{"compound": "lone copper atom on a free-standing one-layer 1T-TiS₂ membrane with two S vacancies, one in each face and as near each other as possible", "method": "r²SCAN+rVV10", "remark": "not checked against measurements; the empty opening is metastable; a trap on the path costs more to leave; assumes that the spin changes freely", "barrier to pass through the sheet from where it lands [eV]": 0.70}
{"compound": "hydroxylated monoclinic HfO₂(-111) with terminal and bridging OH densities of 2.3 and 2.3 nm⁻² respectively", "system": "band of the bend of NH bonded to C and Hf (mixed with the skeletal bend at OH bonded to two Hf; the lower in wavenumber of 2 such; one mode per cell) at the reacting site after the step OH* + aniline → NHPh* + H2O, cell covering 1.3 square nanometres", "method": "r²SCAN+rVV10", "remark": "such values missed their lab check in r2SCAN+rVV10; the product may have lower forms; less sure, as it couples to atoms that were held", "harmonic wavenumber [cm-1]": 456}
{"compound": "reaction Ru(chd)(CO)3* + O* → Ru(cyclo[CH2CHCHCHCHCH])(CO)3* + OH* on Ru(10-11)", "system": "chd: 1,3-cyclohexadiene", "method": "rev-vdW-DF2", "remark": "this method puts whole depositions too far uphill", "reaction energy (each species adsorbed separately) [eV]": 0.08}
{"compound": "gallium-doped tetragonal Hf₀.₅Zr₀.₅O₂ (space group P42/nmc) with Ga on 6.25% of its cation sites and compensating vacancies on 1.56% of its O sites", "system": "zero stress, one Hf₁₅Zr₁₅Ga₂O₆₃ special quasirandom structure (SQS)", "method": "r²SCAN+rVV10", "remark": "not checked against measurements", "shortest edge of the pseudocubic cell [Å]": 5.054, "middle edge of the pseudocubic cell [Å]": 5.055, "longest edge of the pseudocubic cell [Å]": 5.179}
{"compound": "non-polar orthorhombic (Pbcn) HfO2 with Sc on 3.12% of the cation sites and Ta on 3.12% of the cation sites", "system": "stress-free, one quasi-random Hf30ScTaO64 cell", "method": "HSE06 on r²SCAN+rVV10 geometries", "remark": "not checked against measurements", "highest filled level relative to the polar Pca21 phase's (aligned at the anions) [eV]": -0.38, "lowest empty level relative to the polar Pca21 phase's (aligned at the anions) [eV]": 0.22}
{"compound": "a-In–Ga–Zn–O with cation ratio In:Ga:Zn = 10:1:1", "system": "O atom (bonded to 2 In and 1 Ga; 2.56 Å from the defect) at an O vacancy holding one H (charge +1; as H on metal; the missing O was bonded to 3 In; nearest metals In at 2.0 Å, In at 2.3 Å, In at 2.4 Å, In at 3.1 Å and In at 3.6 Å)", "method": "LAK on r²SCAN geometries", "remark": "such values missed their lab check; a learned potential made the glass", "quadrupole coupling C_Q of ¹⁷O [MHz]": 3.44}
{"compound": "wurtzite AlN with In on 16.7% of the cation sites, with the dopants filling whole columns along c", "system": "stress-free, Al40In8N48 cell, single domain", "method": "DFT (LDA)", "remark": "not checked against measurements", "piezoelectric constant e33 [C/m²]": 1.51, "piezoelectric constant e31 [C/m²]": -0.65, "piezoelectric constant e15 [C/m²]": -0.39, "piezoelectric constant e31,f of a clamped film [C/m²]": -1.12}
{"compound": "OH-terminated amorphous SiO₂ (4.1 OH nm⁻²)", "system": "reaction O-[C3H9Si]* + HfCp(OMe)3 → O-Hf(C5H5)(OMe)2* + [C3H9Si]OMe (HfCp(OMe)3 = (cyclopentadienyl)trimethoxohafnium) at a full inhibitor layer of (dimethylamino)trimethylsilane (bound by SiMe3(NMe2) + H* → SiC3H9* + C2H7N; 2.8 per nm²), less one molecule per cell,, cell footprint 1.45 nm²", "method": "ωB97M-V//r²SCAN+rVV10", "remark": "not checked against measurements; one patch of a glass that a learned potential made; the separated products may be too high; the slab has a lower form", "reaction energy (from the separated reactants to the separated products) [eV]": -0.22}
{"compound": "RhCl* ⟶ Rh* + Cl* at the Si-terminated RhSi(011) surface (MnP structure, lattice constants b < a < c)", "method": "RPBE//rev-vdW-DF2", "remark": "this method puts whole depositions too far uphill", "reaction energy (each species adsorbed separately) [eV]": -0.12}
{"compound": "Ti(OH)₃⁺ + OH⁻ channel in the electron-impact ion-pair dissociation of gas-phase Ti(OH)₄", "method": "ωB97M-V//ωB97X-D3(BJ)", "remark": "not checked against measurements", "thermochemical threshold energy at 0 K [eV]": 10.11}
{"compound": "WAl₄", "space_group": "Cm", "system": "r²SCAN meta-GGA geometry, axes labelled b, a, c from longest to shortest", "method": "r²SCAN + SOC + Boltzmann transport with a constant mean free path", "remark": "not checked against measurements", "transverse orbital magnetoresistance Δρ/ρ (averaged over three axes, with field times mean free path at 100 T nm) [%]": 1.2, "transverse orbital magnetoresistance Δρ/ρ (averaged over three axes, with field times mean free path at 1000 T nm) [%]": 42, "longitudinal orbital magnetoresistance Δρ/ρ (averaged over three axes, with field times mean free path at 100 T nm) [%]": 0.38, "longitudinal orbital magnetoresistance Δρ/ρ (averaged over three axes, with field times mean free path at 1000 T nm) [%]": 13}
{"compound": "gas-phase dissociative electron attachment e⁻ + tBuNHNH2 → NHtBu⁻ + NH2", "system": "parent molecule: tert-butylhydrazine", "method": "r²SCAN-D4//ωB97X-D3(BJ)", "remark": "not checked against measurements", "thermochemical threshold energy at 0 K [eV]": 1.75}
{"compound": "otherwise H-covered 4H-SiC(0001) with bilayer steps", "system": "reaction SiH3Cl(g) → SiH3* + Cl* (dissociative adsorption; SiH3 goes to the C atom and Cl to the Si atom) at an atom of a step's edge and a top atom bonded to it (bare C and bare Si), 2.62 nm² cell", "method": "r²SCAN+rVV10", "remark": "not checked against measurements", "adsorption energy before reaction (negative if bound) [eV]": -0.73, "reaction energy (from the separated reactants to the product) [eV]": -2.81}
{"compound": "amorphous In-Ga-Zn oxide (In:Ga:Zn = 1:4:1)", "system": "Zn atom (bonded to 4 O at 1.99 to 2.07 Å), defect-free, quenched sample 1", "method": "HSE06 on r²SCAN geometries", "remark": "such values missed their lab check; a learned potential made the glass", "quadrupole coupling C_Q of ⁶⁷Zn [MHz]": -20.4}
{"compound": "the gas-phase dissociative electron attachment e⁻ + NiF → Ni + F⁻", "method": "B2GP-PLYP-D3(BJ)//ωB97X-D3(BJ)", "remark": "not checked against measurements", "thermochemical threshold energy at 0 K [eV]": 0.97}
{"compound": "alpha-Si3N4", "space_group": "P31c", "system": "interstitial O", "method": "DD-RSH-CAM", "remark": "a lower state may be missing; a charge may not be stable; a further charge may be stable; this method missed its lab check", "highest stable charge [e]": 1}
{"compound": "khatyrkite (CuAl₂)", "system": "Cr on the Cu site", "method": "RPBE", "remark": "not checked against measurements", "relaxation volume [Å³]": 3.1, "local moment on the solute [μB]": 2.1, "change in the total moment from the defect [μB]": 2.5, "slope of the formation energy with tensile biaxial strain in the (001) plane [meV/%]": -45, "slope of the formation energy with tensile strain under uniaxial stress along [100] [meV/%]": -14}
{"compound": "diamond cubic Si", "space_group": "Fd-3m", "system": "Ag on Si's site, charge -2, spin 1/2, about C1 symmetry, nucleus: Ag with 4 Si at 2.40 to 2.44 Å, part of the defect, 2.44 Å from the atom with the most spin", "method": "DFT-HSE06", "remark": "transition-metal guests' couplings missed their lab check; the orbital term is left out, and may be large", "axial ¹⁰⁷Ag hyperfine coupling b (A∥ = a + 2b) [MHz]": -17.1}
{"compound": "interstitial hydrogen in amorphous InGaZnO₄", "system": "168-atom cell, configuration 3, Fermi energy at the conduction band edge, ½H₂ reference", "method": "HISS", "remark": "a learned potential made the glass; not checked against measurements; includes a lasting rearrangement of the glass", "formation energy at the most stable site (charge -1, as a hydroxyl beside two trapped electrons) [eV]": -0.68}
{"compound": "[RuF₂(OH)₂(H₂O)₂] (solvent: water)", "system": "octahedral structure, 2S + 1 = 3", "method": "ωB97M-V/SMD//B3LYP-D4 with no outer waters", "lowest Wiberg bond order from Ru to F": 0.53, "highest Wiberg bond order from Ru to F": 0.54, "lowest Wiberg bond order from Ru to hydroxide": 0.76, "highest Wiberg bond order from Ru to hydroxide": 0.77, "lowest Wiberg bond order from Ru to water": 0.25, "highest Wiberg bond order from Ru to water": 0.26}
{"compound": "reaction Al(N(CH3)2)3* + Ni(tmeda)Cl2* → Al(N(CH3)2)3Cl* + Ni(tmeda)Cl* on Al/Ni-terminated NiAl(110)", "system": "tmeda: tetramethylethylenediamine", "method": "optB88-vdW//rev-vdW-DF2", "remark": "this method puts whole depositions too far uphill", "reaction energy (each species adsorbed separately) [eV]": -0.84}
{"compound": "added Cu atom in a-W₂C", "system": "inserted into the largest voids, then relaxed, average over sites", "method": "PBEsol on r²SCAN geometries", "remark": "the same calculation in r2SCAN missed its lab check; a learned potential made the glass; other atoms move most in some hops; the glass settled further at some sites; single hops understate the barrier to diffusion", "barrier of the easiest single hop [eV]": 2.28, "solution energy at the easiest hop's saddle (against bulk Cu) [eV]": 2.90}
{"compound": "rupture of the Ge–H bond in GeH(GeH₃)₂-H (a cluster representing germanium) on reaction with OH⁻ in aqueous medium", "system": "associative attack at 1 molar etchant, with 2 more water molecules included explicitly", "method": "LC-ωPBE-D3(BJ)/SMD//B3LYP-D4", "remark": "this method missed its lab check; the change with temperature is unreliable; rough, as its top isn't a saddle; ωB97M-V's barriers for Ge and SiGe are far above those from measured etch rates", "log10 of the Eyring rate per bond in s⁻¹ (80 °C, 1 mol/L of etchant)": -5.7}
{"compound": "aqueous [Zn(C2H6O7P2)(H2O)4]", "system": "octahedral, singlet, ligand bound by 2 phosphoryl O, protonated at alcohol O and phosphoryl O ×2; ligand, in any protonation state: 1-hydroxyethane-1,1-diphosphonate", "method": "ωB97M-V/SMD//B3LYP-D4 with 12 explicit outer waters", "total intrinsic atomic orbital charge on the outer waters [e]": 0.11}
{"compound": "amorphous In-Ga-O with In:Ga = 1:1", "system": "O atom (bonded to 1 In and 2 Ga at 1.85 to 2.09 Å) (the lower in coupling of 2 such), non-defective cell, melt-quench realization 4", "method": "DFT-r2SCAN", "remark": "such values missed their lab check; a learned potential made the glass", "quadrupole coupling C_Q of ¹⁷O [MHz]": 4.89, "field-gradient asymmetry η": 0.49}
{"compound": "W–H bond scission of WH* to W* + H* over W(110)", "method": "optB88-vdW//rev-vdW-DF2", "remark": "this method puts whole depositions too far uphill", "reaction energy (each species adsorbed separately) [eV]": -0.23}
{"compound": "am-Ga₂O₃", "system": "O vacancy holding two H (charge +1; as one H on metal and a hydroxyl; the missing O was bonded to 3 Ga; nearest metals Ga at 1.9 Å, Ga at 1.9 Å, Ga at 2.5 Å, Ga at 3.3 Å and Ga at 3.5 Å)", "method": "LAK on r²SCAN geometries", "remark": "not checked against measurements; a learned potential made the glass; this form is never the stable one in HSE06", "standard deviation of the whole ESR pattern from In, Ga and H hyperfine splittings [mT]": 156.1, "standard deviation of the whole ESR pattern from In, Ga and H hyperfine splittings (without the nucleus that adds most) [mT]": 8.3, "participation ratio of the spin (as a share of a cell of about 180 atoms)": 0.024}
{"compound": "gaseous dicobalt hexacarbonyl tert-butylacetylene (CCTBA)", "system": "Co atom (bonded to 5 C and Co; one of 2 alike), free gas-phase molecule", "method": "RPBE ΔSCF on r²SCAN+rVV10 geometries", "remark": "less sure for a transition metal in a compound", "core-level Co 2p3/2 binding-energy shift (relative to Co bonded to 7 C in gaseous CoCp(CO)2) [eV]": 0.38}
{"compound": "a-In–Ga–Zn–O with cation ratio In:Ga:Zn = 3:2:1", "system": "O atom (bonded to 3 In and 1 Ga; 3.69 Å from the defect) at interstitial H (charge -1; as H on metal; nearest metals In at 1.9 Å, In at 1.9 Å, Zn at 2.7 Å, In at 3.2 Å and In at 3.3 Å)", "method": "HSE06 on r²SCAN geometries", "remark": "such values missed their lab check; a learned potential made the glass; usually not the lowest form at this charge", "quadrupole coupling C_Q of ¹⁷O [MHz]": 2.20}
{"compound": "gaseous In(CH2SiMe3)Cl2", "system": "name: dichloro(trimethylsilylmethyl)indium", "method": "B2GP-PLYP-D3(BJ)//ωB97X-D3(BJ)", "remark": "not checked against measurements", "vertical ionization energy [eV]": 9.90, "adiabatic ionization energy [eV]": 9.16, "vertical electron affinity [eV]": 0.20, "adiabatic electron affinity [eV]": 1.69, "anion vertical detachment energy [eV]": 2.63}
{"compound": "HfZrO4", "space_group": "Pc", "system": "interstitial O, polar orthorhombic phase, Hf and Zr in alternate (001) planes, charge +1, spin 1/2, about C1 symmetry, nucleus: O with 2 Zr at 2.04 to 2.21 Å and 1 Hf at 2.14 Å, 2.45 Å from the atom with the most spin", "method": "DD-PBE0 on HSE06 geometries", "remark": "this charge is never the stable one", "isotropic ¹⁷O hyperfine coupling a [MHz]": -4.18, "axial ¹⁷O hyperfine coupling b (A∥ = a + 2b) [MHz]": -7.06, "quadrupole coupling eQVzz/h of ¹⁷O [MHz]": 1.32, "net spin on the atom (in its Voronoi cell) [electrons]": 0.040}
{"compound": "the gas-phase addition WOF4 + NH3 → W(NH2)(OH)F4", "method": "PBE0-D3(BJ)//ωB97X-D3(BJ) (ωB97X-V for some structures)", "remark": "not checked against measurements", "activation enthalpy at 298 K (from separated reactants, singlet path) [kJ/mol]": 99.1}